DFT results

PBEsol at r2SCAN's lattice gives silicon-site vanadium adjacent to silicon-site magnesium in 4H-carborundum [P6<sub>3</sub>mc, No. 186] (4H polytype, charge -1, Cs symmetry) (remark: the structure may be metastable in r2SCAN) a mean separation of the defect's magnesium atom from 4 neighbouring carbon atoms of 2.092 Å.